Simulation summary

Within HSE06 hybrid DFT, a complex of a vacancy on the O sublattice and W replacing Hf in baddeleyite-type HfO2 (charge +1, spin 1/2, on the O site with 4 Hf at a mean 2.20 Å, about C1 symmetry, nucleus: W with 6 O at 1.94 to 2.21 Å, part of the defect and with the most spin) is found to have a Voronoi spin population of the atom of 0.854 electrons, a spin-up minus spin-down s occupation in the atom's PAW sphere of 0.056 electrons, an integrated p spin density inside the atomic PAW sphere of 0.003 electrons and a Nd↑ − Nd↓ in the atom's PAW sphere of 0.793 electrons.